{"formula": "free-standing (100) slab of polar orthorhombic (Pca21) Hf0.5Zr0.5O2 with 12 cation layers", "case": "P ∥ c, alternating Hf/Zr planes, unpassivated", "xc": "r2SCAN+rVV10", "remark": "not checked against measurements", "distance between cation planes 7 and 8, counting from the positively polarised side [Å]": 2.626, "distance between cation planes 8 and 9, counting from the positively polarised side [Å]": 2.628, "distance between cation planes 9 and 10, counting from the positively polarised side [Å]": 2.632, "distance between cation planes 10 and 11, counting from the positively polarised side [Å]": 2.644, "distance between cation planes 11 and 12, counting from the positively polarised side [Å]": 2.664}
{"formula": "wurtzite BeO", "case": "H_i–H_i, global-minimum configuration found for each charge state", "xc": "DFT-r2SCAN", "remark": "the pair may not be bound; not checked against measurements", "trace of the relaxation volume tensor for q = -2, EF at the VBM [Å^3]": 13.7, "relaxation volume ΔV_rel of the -2 charge state, Fermi energy at the conduction band edge [Å^3]": -2.1, "linear strain dependence of the formation energy under in-plane biaxial tension on (001), defect charge -2, Fermi level pinned at the valence band edge [meV/%]": -396, "strain derivative of the defect formation energy under uniaxial tension along [100], charge state -2, Fermi level at the VBM [meV/%]": -149}
{"formula": "one N atom replacing one O atom in amorphous In-Ga-Zn oxide (In:Ga:Zn atomic ratio 1:4:1)", "case": "on a threefold-coordinated O site with Ga (1.81, 1.91 Å) and In (2.12 Å) neighbors in the pristine host", "xc": "HSE06 (relaxed in HSE06)", "remark": "a learned potential made the glass; not checked against measurements, and a related check on crystals missed; the RPA puts such levels lower in energy; one site in one model", "(+1/−1) thermodynamic transition level below the conduction band edge [eV]": 1.10}
{"formula": "HBr/a-InGaZnO4 (coverage 6.0 nm⁻², clean starting surface)", "case": "removal of one surface atom as GaBr3(g), 1.16 nm² supercell", "xc": "rev-vdW-DF2//r2SCAN+rVV10", "remark": "not checked against measurements; a rebuilt layer, which a real surface needn't reach; an upper bound; one patch of a glass that a learned potential made", "lowest removal energy found among the sites, with any ligands supplied by the surface [eV]": 3.22}
{"formula": "clean (110) surface of tungsten in comparison with amorphous SiO2 bearing 4.1 OH per square nanometer", "case": "initial uptake of MoOCl4 after the inhibitor aniline (100 Pa; a full layer wherever it stays), under 10 Pa of precursor", "xc": "transition-state theory on optB88-vdW//r2SCAN+rVV10 (no better than guessing on published processes)", "remark": "r2SCAN+rVV10 missed its lab check on sticking probabilities; first steps on ideal surfaces, not a film's selectivity; one patch of a glass that a learned potential made; the slab has a lower form; this approach missed its lab check on selectivity; uptake on W(110) may be too high", "log10 of the W(110)/SiO2 uptake rate ratio at 250 °C": 1.1, "log10 of the W(110)/SiO2 uptake rate ratio at 400 °C": 1.9, "log10 of the W(110)/SiO2 uptake rate ratio at 550 °C": 2.4}
{"formula": "gas-phase reaction RhCp(CO)(NMe3) → RhCp(CO) + NMe3", "xc": "a collision-limit estimate on r2SCAN-D4//PBE0-D3(BJ)", "remark": "not checked against measurements; the program warned about an electronic state; a ground state's spin is unsure", "upper-limit estimate of log10(k∞ / s⁻¹) at T = 200 °C": 3.5, "upper-limit estimate of log10(k∞ / s⁻¹) at T = 300 °C": 6.2, "upper-limit estimate of log10(k∞ / s⁻¹) at T = 400 °C": 8.1}
{"formula": "gas-phase reaction SiCl2(NH3) → SiCl2 + NH3", "xc": "a collision-limit estimate on CCSD(T)//PBE0-D3(BJ)", "remark": "not checked against measurements", "upper-limit estimate of log10(k∞ / s⁻¹) at T = 200 °C": 8.1, "upper-limit estimate of log10(k∞ / s⁻¹) at T = 300 °C": 9.6, "upper-limit estimate of log10(k∞ / s⁻¹) at T = 400 °C": 10.7}
{"formula": "NH adsorbed on Ru(10-11)", "xc": "optB88-vdW//rev-vdW-DF2", "remark": "the same calculation in rev-vdW-DF2 missed its lab check", "formation energy w.r.t. NH3(g) + H2(g) [eV]": -0.95}
{"formula": "the reaction HCOOH* → CHOH* + O* on Rh(211) precovered with 1.7 hfac per nm²", "case": "1.78 nm² cell, hfac: hexafluoroacetylacetonate", "xc": "rev-vdW-DF2", "remark": "this method missed its lab check on clean surfaces' barriers; the search may have missed a lower arrangement of the layer; the clean surface's cell may differ in width", "ΔEa,app (covered − clean), with gas-phase reference states [eV]": 0.08}
{"formula": "amorphous In-Ga-Zn-O (In:Ga:Zn = 1:3:2)", "case": "O atom (bonded to 2 Ga and 1 Zn; 3.52 Å from the defect) at an O vacancy (charge +2; the missing O was bonded to 1 In, 1 Ga and 1 Zn; nearest metals In at 2.2 Å, Ga at 2.5 Å, Zn at 2.7 Å, Zn at 3.0 Å and Ga at 3.8 Å)", "xc": "LAK on r2SCAN geometries", "remark": "such values missed their lab check; a learned potential made the glass; includes a lasting rearrangement of the glass", "¹⁷O quadrupole coupling constant (C_Q) [MHz]": 5.24}
{"formula": "hydroxylated wurtzite ZnO(0001) with a bridging OH density of 5.6 × 10¹⁴ cm⁻²", "case": "O atom (in C2H6GaO; bonded to H and Ga, and to Zn of the surface) of the adsorbed product of the step O-GaEt2* + H2O → O-GaEt(OH)* + C2H6 (earlier: GaEt3 binds at O-H and loses Et as C2H6), surface concentration Γ = 0.92 nm⁻²", "xc": "r2SCAN ΔSCF on r2SCAN+rVV10 geometries", "remark": "its lab check passed, but had no case like this; the slab has an unscreened polarization field; the product may have lower forms", "O 1s core-level shift from the substrate line (final-state part only) [eV]": 1.19}
{"formula": "Ag", "sg": "Fm-3m", "case": "unsupported (100) film with a thickness of 1.85 nm, made, 9 ML thick", "xc": "RPBE on rescaled r2SCAN geometries", "DOS at EF [states/(eV atom)]": 0.287}
{"formula": "6-atom Fe cluster on the bare m-HfO2(-111) surface", "case": "best structure from the search, no reaction with the substrate", "xc": "rev-vdW-DF2", "remark": "the same calculation in r2SCAN+rVV10 missed its lab check", "energy per atom relative to the bulk metal [eV]": 1.70, "Eb = (E_slab + n E_atom − E_cluster/slab)/n [eV]": 3.33, "fragmentation energy into adsorbed clusters of 4 and 2 atoms [eV]": 2.17, "fragmentation energy into adsorbed clusters of 3 and 3 atoms [eV]": 2.32}
{"formula": "CHCHCHCHCC(ads) → CCHCHCHCC(ads) + H(ads) on the Mo(111) surface", "xc": "RPBE//rev-vdW-DF2", "transition-state energy relative to the adsorbed reactant [eV]": 0.30}
{"formula": "h-BN", "sg": "P63/mmc", "case": "vacancy of B, at the measured lattice, charge -1, spin 1, about D3h symmetry, nucleus: B with 3 N at 1.44 to 1.45 Å, 3.3 Å from the atom with the most spin, mean of 6 alike", "xc": "DFT-HSE06", "¹¹B quadrupolar coupling constant CQ [MHz]": 3.73, "ηQ": 0.03, "local spin population from Voronoi analysis [electrons]": -0.001}
{"formula": "parallel bilayer of boron phosphide on WS2 sliding from AbA Bc to AbA Ca stacking", "case": "stacking order: bottom → top, anions: uppercase, in-plane lattices: strained to match", "xc": "HSE06-D3(BJ) on r2SCAN+rVV10 geometries", "remark": "not checked against measurements; only one of the two stackings is stable, so it can't switch", "change in electrostatic potential difference across the slab (vacuum above minus vacuum below) [mV]": -31.9, "switchable 2D sheet polarization (half the size of the change in dipole per area normal to the plane) [pC/m]": 0.141}